With r2SCAN+rVV10//rev-vdW-DF2, we obtain for CH3OH* dissociation to CH3O* and H* on Ir(111) with 1.9 preadsorbed methylcyclopentadienyl groups per nm² (surface cell area 1.61 nm²) (remark: the same calculation in rev-vdW-DF2 missed its lab check on clean surfaces' barriers; it binds differently on the clean surface; the clean surface's cell may differ in width) a ΔEa,app (covered − clean), with gas-phase reference states of 0.08 eV. Calculations on decomposition of SiCl3OH* to SiCl3* + OH* on t-WSi2(112) with Si termination and a precoverage of 12.9 O/nm² (surface cell area 1.24 nm²) with RPBE//rev-vdW-DF2 (remark: the surface itself rearranges; may include a further rebuilding of the surface; only an estimate, as no saddle converged; it binds differently on the clean surface; the clean surface's value is doubtful) yield a ΔEa,app (covered − clean), with gas-phase reference states of 0.86 eV. With rev-vdW-DF2, we obtain for H2O(ads) → OH(ads) + H(ads) on Mo(110) at a N(CH3)2 precoverage of 4.5 nm⁻² (surface cell area 1.12 nm²) (remark: this method missed its lab check on clean surfaces' barriers; the layer rearranges into a higher form than its reference, and a lower one may exist; it binds differently on the clean surface) a ΔEa,app (covered − clean), with gas-phase reference states of 0.44 eV. Calculations on the reaction Ru(Me-amd)2(CO)2* → Ru(Me-amd)2(CO)* + CO* on Ru(0001) precovered with 3.8 NH per nm² (1.59 nm² cell, Me-amd: N,N'-dimethylacetamidinate) with r2SCAN+rVV10//rev-vdW-DF2 (remark: the same calculation in rev-vdW-DF2 missed its lab check on clean surfaces' barriers; the clean surface was searched harder than the layer; it binds differently on the clean surface) yield a ΔEa,app (covered − clean), with gas-phase reference states of 1.09 eV. With rev-vdW-DF2, we obtain for the reaction Rh(acac)(cod)* → Rh(cyclo[CH2CH2CHCHCH2CHCHCH])(acac)* + H* on Rh(211) precovered with 11.2 H per nm² (1.78 nm² cell, acac: acetylacetonate, cod: 1,5-cyclooctadiene) (remark: this method missed its lab check on clean surfaces' barriers; the clean surface was searched harder than the layer; it binds differently on the clean surface) a ΔEa,app (covered − clean), with gas-phase reference states of 1.88 eV. Calculations on the reaction AlH3(N(CH3)3)* → AlH3* + N(CH3)3* on Al/Ni-terminated NiAl(110) precovered with 2.4 dmap per nm² (1.64 nm² cell, dmap: 1-dimethylamino-2-propoxide) with rev-vdW-DF2 (remark: this method missed its lab check on clean surfaces' barriers; the layer has a lower arrangement that the search missed; the barrier may be far too high, as the path may not begin at the reactant's lowest pose; the clean surface's cell may differ in width; the clean surface's value is doubtful) yield a ΔEa,app (covered − clean), with gas-phase reference states of 0.27 eV. With r2SCAN+rVV10//rev-vdW-DF2, we obtain for the elementary step MoBr4* → MoBr3* + Br* on the Br-precovered (7.4 per nm²) Si-terminated Mo3Si(110) surface (surface cell area 1.35 nm²) (remark: the same calculation in rev-vdW-DF2 missed its lab check on clean surfaces' barriers; it binds differently on the clean surface) a ΔEa,app (covered − clean), with gas-phase reference states of 5.10 eV. With RPBE//rev-vdW-DF2, we obtain for SiH2Cl2(ads) → SiHCl2(ads) + H(ads) over Cp-precovered (1.9 per nm²) Co/Si-terminated CoSi(100) (surface cell area 1.56 nm²) (remark: the clean surface's value is doubtful; the clean surface's cell may differ in width) a ΔEa,app (covered − clean), with gas-phase reference states of -0.08 eV. With rev-vdW-DF2, we obtain for the reaction AlH(CH3)2* → Al(CH3)2* + H* on Al/Sc-terminated Al3Sc(111) precovered with 2.5 (MeCp) per nm² (surface cell area 2.03 nm²) (remark: this method missed its lab check on clean surfaces' barriers; the surface itself rearranges; the layer rearranges into a higher form than its reference, and a lower one may exist; may include a further rebuilding of the surface; the clean surface was searched harder than the layer; the clean surface's cell may differ in width) a ΔEa,app (covered − clean), with gas-phase reference states of 0.67 eV. Calculations on the reaction Co(EtCp)2* → Co(EtCp)* + (EtCp)* on Si-terminated CoSi2(111) precovered with 4.7 I per nm² (surface cell area 1.49 nm²) with rev-vdW-DF2 (remark: this method missed its lab check on clean surfaces' barriers; DFT didn't follow the whole path; the clean surface's value is doubtful) yield a ΔEa,app (covered − clean), with gas-phase reference states of 0.60 eV. With RPBE//rev-vdW-DF2, we obtain for the reaction Si2Cl6* → SiCl2SiCl3* + Cl* on Ni-terminated δ-Ni2Si(100) (axes b < a < c) precovered with 13.4 Si per nm² (1.05 nm² cell) (remark: the saddle is mainly another motion than the bond's breaking; it binds differently on the clean surface; the clean surface's value is doubtful) a ΔEa,app (covered − clean), with gas-phase reference states of 0.57 eV. Calculations on the reaction Cu(hfac)(cod)* → Cu(hfac)* + cod* on Al-terminated θ-CuAl2(001) precovered with 3.8 C2H5 per nm² (1.83 nm² cell, cod: 1,5-cyclooctadiene, hfac: hexafluoroacetylacetonate) with r2SCAN+rVV10//rev-vdW-DF2 (remark: the same calculation in rev-vdW-DF2 missed its lab check on clean surfaces' barriers; the surface itself rearranges; the layer rearranges into a higher form than its reference, and a lower one may exist; it binds differently on the clean surface; further bonds break past the saddle) yield a ΔEa,app (covered − clean), with gas-phase reference states of 0.22 eV. Calculations on dissociation of adsorbed Si3H8 into SiH3SiH2SiH2* and H* on the Ni/Si-terminated (111) surface of NiSi at an EtCp precoverage of 1.9 nm⁻² (surface cell area 1.54 nm²) with r2SCAN+rVV10//rev-vdW-DF2 (remark: the same calculation in rev-vdW-DF2 missed its lab check on clean surfaces' barriers; a lower path, on which other bonds change too, may exist; the clean surface's value is doubtful; the clean surface's cell may differ in width) yield a ΔEa,app (covered − clean), with gas-phase reference states of 0.69 eV. Calculations on the elementary step SiCl4* → SiCl3* + Cl* on the Cl-precovered (5.2 per nm²) Si-terminated NiSi2(111) surface (surface cell area 1.15 nm²) with RPBE//rev-vdW-DF2 (remark: it binds differently on the clean surface) yield a ΔEa,app (covered − clean), with gas-phase reference states of 0.67 eV. Calculations on the reaction AlI3* → AlI2* + I* on Al-terminated γ-TiAl(110) precovered with 3.7 CH3CH(CH3)O per nm² (surface cell area 1.37 nm²) with r2SCAN+rVV10//rev-vdW-DF2 (remark: the same calculation in rev-vdW-DF2 missed its lab check on clean surfaces' barriers; the saddle has no imaginary mode on a rigid slab; the layer rearranges into a higher form than its reference, and a lower one may exist; the search may have missed a lower arrangement of the layer; the barrier may be too low, as DFT didn't follow the whole path; an earlier saddle may be higher; the slab's lower magnetic state isn't used; the clean surface's value is doubtful) yield a ΔEa,app (covered − clean), with gas-phase reference states of 1.68 eV. With rev-vdW-DF2, we obtain for the reaction H2* + Cl* → HCl* + H* on Si-terminated C54-TiSi2(111) precovered with 10.3 Cl per nm² (surface cell area 1.36 nm²) (remark: this method missed its lab check on clean surfaces' barriers; the layer has a lower arrangement that the search missed; the barrier may be far too high, as the path may not begin at the reactant's lowest pose; the surface itself rearranges; may include a further rebuilding of the surface; a lower path, on which other bonds change too, may exist) a ΔEa,app (covered − clean), with gas-phase reference states of 0.94 eV. With r2SCAN+rVV10//rev-vdW-DF2, we obtain for the reaction H2* + Cl* → HCl* + H* on Ru/Si-terminated CsCl-type RuSi(110) precovered with 8.2 Cl per nm² (surface cell area 0.97 nm²) (remark: the same calculation in rev-vdW-DF2 missed its lab check on clean surfaces' barriers; the layer has a lower arrangement that the search missed; the surface itself rearranges; the layer rearranges into a higher form than its reference, and a lower one may exist; the search may have missed a lower arrangement of the layer; it binds differently on the clean surface) a ΔEa,app (covered − clean), with gas-phase reference states of 1.37 eV. Calculations on SiCl4* dissociation into SiCl3* and Cl* on Si-terminated TaSi2(10-12) with 15.7 preadsorbed F atoms per nm² (surface cell area 1.53 nm²) with rev-vdW-DF2 (remark: this method missed its lab check on clean surfaces' barriers; the layer has a lower arrangement that the search missed; the barrier may be far too high, as the path may not begin at the reactant's lowest pose; the surface itself rearranges; counts from the reactant's rearranged layer; the top may be too high, as its layer is in a higher form than the reactant's; the search may have missed a lower arrangement of the layer; may include a further rebuilding of the surface; it binds differently on the clean surface) yield a ΔEa,app (covered − clean), with gas-phase reference states of 1.68 eV. Calculations on the reaction Ru(Me-amd)2(CO)2* → Ru(CH3NC(CH3)NCH2)(Me-amd)(CO)2* + H* on Al-terminated RuAl(100) precovered with 2.5 CH3 per nm² (1.61 nm² cell, Me-amd: N,N'-dimethylacetamidinate) with RPBE//rev-vdW-DF2 (remark: the barrier may be far too high, as the path may not begin at the reactant's lowest pose; it binds differently on the clean surface) yield a ΔEa,app (covered − clean), with gas-phase reference states of -0.06 eV.